Compound  Case  Theory  Remark  Result
amorphous In-Zn mixed oxide with a molar In-to-Zn ratio of 1:2  Zn atom (bonded to 4 O; 3.98 Å from the defect) at an O vacancy (charge +2; the missing O was bonded to 1 In and 3 Zn; nearest metals Zn at 2.0 Å, Zn at 2.1 Å, Zn at 2.5 Å, In at 2.8 Å and In at 2.9 Å)  LAK on r²SCAN geometries  such values missed their lab check; a learned potential made the glass; includes a lasting rearrangement of the glass  quadrupole coupling C_Q of ⁶⁷Zn 25.7 MHz
amorphous In-Zn mixed oxide with a molar In-to-Zn ratio of 1:3  Zn atom (bonded to 4 O; 3.30 Å from the defect) at interstitial H (charge -1; as a hydroxyl; nearest metals Zn at 2.4 Å, Zn at 2.9 Å, In at 2.9 Å, Zn at 2.9 Å and In at 3.0 Å)  HSE06 on r²SCAN geometries  such values missed their lab check; a learned potential made the glass; it may ionize in a larger cell; metals trap two of the electrons, and in HSE06 such forms are almost never as stable as charge +1; includes a lasting rearrangement of the glass  quadrupole coupling C_Q of ⁶⁷Zn 37.1 MHz
amorphous In-Zn mixed oxide with a molar In-to-Zn ratio of 1:1  Zn atom (bonded to 4 O; 3.27 Å from the defect) at an O vacancy holding one H (charge +1; as H on metal; the missing O was bonded to 3 In; nearest metals In at 1.9 Å, In at 2.3 Å, In at 2.6 Å, Zn at 3.3 Å and Zn at 3.3 Å)  LAK on r²SCAN geometries  such values missed their lab check; a learned potential made the glass; includes a lasting rearrangement of the glass  quadrupole coupling C_Q of ⁶⁷Zn 30.5 MHz
amorphous In-Ga-Zn-O (In:Ga:Zn = 3:1:2)  Zn atom (neighbours O at 1.91, 1.98 and 2.00 Å; H at 1.67 Å; nearest metal Zn at 2.86 Å; 1.67 Å from the defect) at an O vacancy holding one H (charge -1; as H on metal; the missing O was bonded to 1 In and 2 Zn; nearest metals Zn at 1.8 Å, In at 1.9 Å, Zn at 1.9 Å, In at 3.1 Å and Ga at 3.5 Å)  HSE06 on r²SCAN geometries  such values missed their lab check; a learned potential made the glass; it may ionize in a larger cell; metals trap two of the electrons, and in HSE06 such forms are almost never as stable as charge +1  quadrupole coupling C_Q of ⁶⁷Zn 26.9 MHz; field-gradient asymmetry η 0.59